DFT results

Crystal	Symmetry	Case	Functional	Remark	E_vac − E_CBM [eV]
aragonite (calcium carbonate)	-	(001) face, 15.9 Å thin film	DFT-r2SCAN	-	0.5
AgCoCl3	-	neutral missing chlorine atom (site 1 of 3) in a sheet, supercell size: 20 atoms	r2SCAN+rVV10	not the ground state; doubtful	5.1
Zn3SSeTe	Imm2, #44	(100) face, 6.0 Å thin film	r2SCAN+D3(BJ)	-	3.5
FrInO2	I-42d	(110) surface, 20.2 Å film	DFT-r2SCAN	-	2.9
PbHg4Se5	Imm2, #44	(100) face, 8.8 Å thin film	DFT-PBEsol	-	4.2
MgHgZnTe3	Cm	(010) surface, 8.9 Å film	DFT-HSE06	-	3.5
Cd2Zn2Se3Te	R3m	(11-20) surface, 4.2 Å film	HISS+SOC	-	3.3
CsCaSbBr6	P312	(11-20) surface, 7.3 Å film	DFT-r2SCAN	-	3.9
InGaN2	-	(100) film, about 8 Å thick ({11-20} on the underlying hexagonal axes)	DFT-HSE06	-	4.3
Ti2Pt3Se10	C2/m, #12	isolated sheet, 2-layer slab	EV93	-	4.5
Pb4SnS5	R-3m, #166	(11-20) face, 6.2 Å thin film	DFT-HSE06	-	3.6
Cu2O3 (copper sesquioxide)	Fdd2, #43	(110) face, 3.7 Å thin film	mBEEF	-	6.6